First-principles data

1. ordered In0.5Ga0.5S0.75Se0.25 (Cm), isolated sheet, 2-layer-thick film: r2SCAN+D3(BJ) (remark: doubtful) IP 6.2 eV
2. NbW5Mo2 (I4/mmm), neutral Mo on the Nb site, 32-atom host supercell, chemical potentials taken from the elemental phases: HSE (remark: doubtful: it includes the strain energy of another functional's geometry) defect formation energy 0.3 eV
3. YNi2Cu4, (101) thin film, thickness ≈ 8 Å, indices referred to the ordered cell, Pd substituted for the outermost Cu: rev-vdW-DF2 electron work function 5.1 eV
4. La3CuO6 (Cmc21), neutral O vacancy (site 4 of 4), 40-atom cell: r²SCAN total spin moment per cell 6 μ_B, highest spin magnetic moment among all atomic sites 0.890 μ_B
5. MgCN2 (R-3m), W substitutional on Mg, 1 out of 13: LDA calculated max. energy gap near EF 2.314 eV, calculated HOMO-LUMO energy gap ΔEHL 0.000 eV
6. Ag7Cu3 (P4/mmm), (110)-oriented surface, 4.0 Å thick film: r²SCAN surface formation energy 1.1 J/m2
7. 2H-WS2 (P6_3/mmc): r2SCAN+rVV10 calculated band-gap energy 1.1 eV; vs lab value: band gap = 1.35 eV (2H, bulk)
8. NbS (P-3m1), O substitutional on S, 1 out of 18: r²SCAN average DOS within approximately ±0.4 eV of the Fermi level 0.592 states/eV per atom